Computed values

compound; case; functional; remark; E_B(Pd 3d5/2) (E_F = 0, calibrated to one experimental line) [eV]; ΔBE(Pd 3d5/2) vs. the substrate peak [eV]; initial-state Pd 3d5/2 chemical shift referenced to the substrate signal [eV]; relaxation contribution to the Pd 3d5/2 chemical shift with respect to the substrate peak [eV]
bare Pd(111); "surface Pd atom (bonded to 9 Pd, and to 2 C of the adsorbate; 0.2 Å above the adsorbate-free surface's top heavy atom) beside intact adsorbed hexafluoroacetylacetone (enol), coverage 0.95 per nm²"; r²SCAN ΔSCF on r²SCAN+rVV10 geometries; its lab check passed, but had no case like this; 335.93; 0.84; 0.46; 0.38